Computed values

crystal  space group  system  experiment  theory  remark  formation energy [eV per atom]
NiSnSb  R-3m  -  -  HSE06  doubtful: it includes the strain energy of another functional's geometry  -0.12
alpha-As2Te3  -  -  formation enthalpy -37.7 kJ/mol (monoclinic, 298.15 K)  rev-vdW-DF2  -  -0.02
RuCo2Cu2Al5  Amm2, No. 38  -  -  optB88-vdW  doubtful: it includes the strain energy of another functional's geometry  -0.47
Sb2SSeI2  Pm, No. 6  -  -  PET-OMAD-S (machine-learned potential)  doubtful: it includes the strain energy of another functional's geometry  -0.37
Zr3RhCu2Al3  P-62m  -  -  LDA  doubtful: it includes the strain energy of another functional's geometry  -0.59
CaZn11  I41/amd  -  -  LDA  doubtful: it includes the strain energy of another functional's geometry  -0.18
Ca2Pd3Sb2  C2/m, No. 12  -  -  PBEsol  -  -0.78
KAcCl4  Fd-3m, No. 227  -  -  PBEsol  -  -2.33
MoIr2  Pnma, No. 62  -  -  r²SCAN  -  -0.36
Zn4Hg4SeSTe6  Cm, No. 8  -  -  SCAN+rVV10  doubtful: it includes the strain energy of another functional's geometry  -0.28
SrAsP2  Cm, No. 8  -  -  r²SCAN  -  -0.75
Ni2VP3  Pmc21, No. 26  -  -  r2SCAN-L  doubtful: it includes the strain energy of another functional's geometry  -0.53
CaIrGaSn  Cmc21  -  -  PET-OMAD-S (machine-learned potential)  -  -0.60
Ag2GaBO4  I-4, No. 82  -  -  BLYP  -  -1.33
Zr2Sn  I4/mcm, No. 140  -  -  r²SCAN  -  -0.51
K2Cd2F2BrCl3  Pm  -  -  SevenNet-0+D3(BJ) (machine-learned potential)  -  -1.86
TiV2Ru  F-43m, No. 216  -  -  r²SCAN  -  -0.31
V3Rh2Pt3  Pm, No. 6  -  -  r²SCAN  -  -0.51
PoBiBr  P3m1, No. 156  sheet, 1 monolayer  -  MS0  doubtful: it includes the strain energy of another functional's geometry  -0.37
AsSeCl  P63mc, No. 186  -  -  HSE06+D3(BJ)  doubtful: it includes the strain energy of another functional's geometry  -0.36
Ru4NiAl5  P4/mmm, No. 123  -  -  PBEsol  -  -0.66
K2Mg2CuAgSe4  P-1  -  -  PBEsol  -  -0.88
La2Cr2CSi2  I4/mmm, No. 139  -  -  r²SCAN  -  -0.39
HfZrTiTe4Se2  Cm, No. 8  -  -  SevenNet-0 (machine-learned potential)  doubtful: it includes the strain energy of another functional's geometry  -0.97